First-principles data

* InGaZnO4 in R3m, -4.5% uniaxial strain along [0001], other dimensions held: LDA (remark: doubtful) energy difference ΔE with respect to the unstrained lattice 21.52 meV/atom
* RuIn3 in P42/mnm, +1.5% uniaxial strain along [110]: SevenNet-l3i5 (machine-learned potential) energy difference ΔE with respect to the unstrained lattice 1.394 meV/atom, applied uniaxial stress (σ > 0 for tension) 1.274 GPa
* rorisite (CaFCl) in P4/nmm, +2.4% biaxial strain in the (100) plane: PBE energy difference ΔE with respect to the unstrained lattice 4.769 meV/atom, average in-plane stress (σxx + σyy)/2 (tensile > 0) 1.754 GPa
* GaNbS4 in P2/m, (100) biaxial strain, ε = -1%: PBE+D3(BJ) energy difference ΔE with respect to the unstrained lattice 2.293 meV/atom, average in-plane stress (σxx + σyy)/2 (tensile > 0) -1.677 GPa
* MgCdZn2O4 in Amm2, +1% uniaxial strain along [100]: PBE energy difference ΔE with respect to the unstrained lattice 0.432 meV/atom, applied uniaxial stress (σ > 0 for tension) 1.018 GPa
* Na6ZnSn2 in C2/m, (010) biaxial strain, ε = -1.6%: r2SCAN energy difference ΔE with respect to the unstrained lattice 2.389 meV/atom, average in-plane stress (σxx + σyy)/2 (tensile > 0) -0.684 GPa
* Sn3SiC4 in P-43m, +1.6% biaxial (001) strain at constant perpendicular cell length: SevenNet-l3i5 (machine-learned potential) energy difference ΔE with respect to the unstrained lattice 6.814 meV/atom, average in-plane stress (σxx + σyy)/2 (tensile > 0) 4.521 GPa
* WSSe in R3m, (0001) biaxial strain, ε = -0.75%: SevenNet-l3i5+D3(BJ) (machine-learned potential) energy difference ΔE with respect to the unstrained lattice 1.554 meV/atom, average in-plane stress (σxx + σyy)/2 (tensile > 0) -1.849 GPa
* CaLa2FeO6 in R-3, +0.5% uniaxial strain along [0001]: PET-OMat-S (machine-learned potential) energy difference ΔE with respect to the unstrained lattice 0.163 meV/atom, applied uniaxial stress (σ > 0 for tension) 0.759 GPa
* SnPbSSe, sheet, -1.5% biaxial strain in its plane: PET-MAD-S 1.6 (machine-learned potential) energy difference ΔE with respect to the unstrained lattice 3.282 meV/atom, mean normal membrane stress (tension positive) -0.780 N/m
* ZnO in P42/mnm, -2.25% uniaxial strain along [100]: vdW-DF2 energy difference ΔE with respect to the unstrained lattice 1.725 meV/atom, applied uniaxial stress (σ > 0 for tension) -1.559 GPa
* NaMgSb in P4/nmm, (001) biaxial strain, ε = -3.6%: MS2 energy difference ΔE with respect to the unstrained lattice 17.93 meV/atom, average in-plane stress (σxx + σyy)/2 (tensile > 0) -2.780 GPa
* RhCu in Pmma, uniaxial [010] strain of +2.4%, laterally clamped: MACE-MPA-0 (machine-learned potential) energy difference ΔE with respect to the unstrained lattice 5.487 meV/atom, applied uniaxial stress (σ > 0 for tension) 5.296 GPa
* TiSiC2 in P3m1, (0001) biaxial strain, ε = +1%: r2SCAN energy difference ΔE with respect to the unstrained lattice 2.888 meV/atom, average in-plane stress (σxx + σyy)/2 (tensile > 0) 3.893 GPa
* orthorhombic MgGeN2 in Pna21, +2% biaxial strain in the (100) plane: optB88-vdW energy difference ΔE with respect to the unstrained lattice 8.352 meV/atom, average in-plane stress (σxx + σyy)/2 (tensile > 0) 5.502 GPa
* CsK3Hg4Sb4 in P2/m, +4.5% uniaxial deformation along [100]: PBE (remark: doubtful) energy difference ΔE with respect to the unstrained lattice 8.739 meV/atom